Computed values

* Cu$_2$CdSnSe$_2$S$_2$ (C2, no. 5), Cd vacancy (V$_{\mathrm{Cd}}$), in the growth environment that most promotes this defect: r2SCAN with HSE06 band edges formation energy with Fermi level in mid gap 1.42 eV
* Ag3TaS4 (P-43m), interstitial Ag: r2SCAN+rVV10 with HSE06 band edges (remark: further charges may be stable) zero phonon line (hole capture at charge 0) 1.83 eV, relaxation energy (hole capture at charge 0) 0.07 eV, emission peak if radiative (hole capture at charge 0) 1.76 eV, emission width at 300 K (hole capture at charge 0) 0.15 eV
* MgAl$_2$TiO$_6$ (R3, no. 146), Li substitutional on Mg (Li$_{\mathrm{Mg}}$): r2SCAN with HSE06 band edges (remark: further charges may be stable) zero phonon line (electron capture at charge 0) 3.99 eV, relaxation energy (electron capture at charge 0) 1.22 eV, mean phonon energy (electron capture at charge 0) 73 meV, lower bound on the Huang Rhys factor (electron capture at charge 0) 16.7, classical barrier to nonradiative capture (electron capture at charge 0) 1.57 eV, emission peak if radiative (electron capture at charge 0) 2.77 eV
* 2H-MoS2 (P63/mmc), vacancy of Mo next to a vacancy of Mo: DFT-HSE06 (remark: v_Mo–v_Mo can rearrange into a lower defect) binding energy (positive if they attract) (v_Mo(0) + v_Mo(0) → v_Mo–v_Mo(0)) 2.73 eV, binding energy (positive if they attract) (v_Mo(-1) + v_Mo(-1) → v_Mo–v_Mo(-2)) 2.27 eV
* SrCeI$_4$ (110) surface (C2/c, no. 15), SrI-terminated, with I beneath: DFT-r2SCAN surface energy 0.2 J/m2
* KBOF2 (P21/c), F vacancy, site 4e at 0.49 0.65 0.07: r2SCAN with HSE06 band edges (remark: further charges may be stable) emission width at 300 K (hole capture at charge 0) 1.23 eV
* AgIn$_5$Te$_8$ (103) surface (P$\bar{4}$2m, no. 111), terminated by 2 Te, with In beneath, from the bulk band edges: r2SCAN+rVV10 ionization energy 5.4 eV
* GaAs, complex formed by a Si substitutional on Ga and a Sn substitutional on Ga (Si$_{\mathrm{Ga}}$–Sn$_{\mathrm{Ga}}$): DFT-HSE06 binding energy (positive if they attract) (Si_Ga(+1) + Sn_Ga(+1) → Si_Ga–Sn_Ga(+2)) -0.27 eV
* ZnO, complex formed by a Cu substitutional on Zn and an O vacancy (Cu$_{\mathrm{Zn}}$–V$_{\mathrm{O}}$): DFT-r2SCAN transition level above valence band (+2/+1) 0.61 eV, transition level above valence band (+1/-1) 0.91 eV
* perovskite CaZrS3 (Pnma), Ca vacancy, in the growth that favours it most: r2SCAN with HSE06 band edges (remark: further charges may be stable) formation energy with Fermi level at valence band top (charge +4) 0.22 eV, formation energy with Fermi level at valence band top (charge +2) 0.63 eV, formation energy with Fermi level at valence band top (charge 0) 2.19 eV, formation energy with Fermi level at valence band top (charge -1) 3.26 eV, formation energy with Fermi level at valence band top (charge -2) 3.56 eV
* Sr$_6$IrPd (C2/m, no. 12): r2SCAN+rVV10 energy of formation -0.2 eV/atom
* Mg$_2$FeIr$_5$B$_2$ (110) surface (P4/mbm, no. 127), MgIr$_2$-terminated, with B beneath: DFT-r2SCAN work function 4.8 eV
* Ba3(PO4)2 (R-3m), interstitial O: DFT-HSE06 transition level above valence band (+2/+1) 0.55 eV, transition level below conduction band (+2/+1) 6.45 eV, transition level above valence band (+1/0) 0.96 eV, transition level below conduction band (+1/0) 6.04 eV, transition level above valence band (0/-1) 3.36 eV, transition level below conduction band (0/-1) 3.64 eV
* AgMnSnS4 (Imma), (011) surface, ending in Sn over Ag and, on the other side, ending in Ag over 3 S: DFT-r2SCAN mean surface energy 0.46 J/m², mean tensile surface stress averaged over directions 0.4 N/m
* BiBO$_3$ (P2$_1$/c, no. 14), H interstitial (H$_{\mathrm{i}}$): DFT-HSE06 transition level above valence band (+1/-1) 2.87 eV, transition level below conduction band (+1/-1) 1.56 eV
* monoclinic ZrO2 (P21/c), Ta on Zr's site next to interstitial O: DFT-HSE06 (remark: shallow levels aren't counted) highest stable charge 2 e